PET-OMat-S (machine-learned potential) gives Sr4PdCuZn2 (space group P-6) a transverse acoustic velocity v_T in polycrystalline form of 1.992 km s⁻¹ and a θ_D from elastic constants of 202.8 K.
PBEsol gives SnCo2Ni5 (space group I4/mmm, No. 139) a transverse acoustic velocity v_T in polycrystalline form of 3.016 km s⁻¹ and a θ_D from elastic constants of 445.8 K.
PBEsol predicts that Hf2NbMn3 (space group R-3m) has a transverse acoustic velocity v_T in polycrystalline form of 2.223 km s⁻¹ and a θ_D from elastic constants of 302.0 K.
PBEsol gives ZnAl2O4 (space group Cmcm) a transverse acoustic velocity v_T in polycrystalline form of 3.891 km s⁻¹ and a θ_D from elastic constants of 632.8 K.
PBEsol gives Ni3Pt2Co2 (space group R-3m, No. 166) a transverse acoustic velocity v_T in polycrystalline form of 2.931 km s⁻¹ and a θ_D from elastic constants of 424.6 K.
PBEsol gives Sr2BaO3 (space group C2/m, No. 12) a transverse acoustic velocity v_T in polycrystalline form of 2.991 km s⁻¹ and a θ_D from elastic constants of 377.3 K.
r2SCAN gives La2YIn3S6 (space group C2/m) a transverse acoustic velocity v_T in polycrystalline form of 2.122 km s⁻¹ and a θ_D from elastic constants of 232.5 K.
HISS gives CoCaGe (space group Pnma, No. 62) (at p = 6 GPa) a transverse acoustic velocity v_T in polycrystalline form of 3.085 km s⁻¹ and a θ_D from elastic constants of 407.1 K.
PBEsol predicts that Sr2AuSbO6 (space group C2/m) (on the lattice of Sr2AuBiO6) has a transverse acoustic velocity v_T in polycrystalline form of 2.362 km s⁻¹ and a θ_D from elastic constants of 319.0 K.
HSE06 gives MoPt3 (space group P63/mmc) a transverse acoustic velocity v_T in polycrystalline form of 2.452 km s⁻¹ and a θ_D from elastic constants of 331.6 K.
LDA gives YSi2 (space group C2/m, No. 12) a transverse acoustic velocity v_T in polycrystalline form of 3.819 km s⁻¹ and a θ_D from elastic constants of 475.3 K.
PET-OMat-S (machine-learned potential) predicts that GaCo2Hf (space group P4_2/mmc, No. 131) has a transverse acoustic velocity v_T in polycrystalline form of 2.475 km s⁻¹ and a θ_D from elastic constants of 342.6 K.
rVV10 predicts that AuSnBi (space group R-3m) has a transverse acoustic velocity v_T in polycrystalline form of 0.790 km s⁻¹ and a θ_D from elastic constants of 86.01 K.
r2SCAN gives PtCr2WC (space group P4/mmm, No. 123) (using the WCr2PtN cell parameters) a transverse acoustic velocity v_T in polycrystalline form of 3.339 km s⁻¹ and a θ_D from elastic constants of 474.4 K.
EAM (force field) predicts that MoTa2Ti (space group P4_2/mmc, No. 131) has a transverse acoustic velocity v_T in polycrystalline form of 2.331 km s⁻¹ and a θ_D from elastic constants of 301.2 K.
r2SCAN gives CrPd5Cu2 (space group I4/mmm) (on the lattice of CrNi5Cu2) a transverse acoustic velocity v_T in polycrystalline form of 3.393 km s⁻¹ and a θ_D from elastic constants of 512.7 K.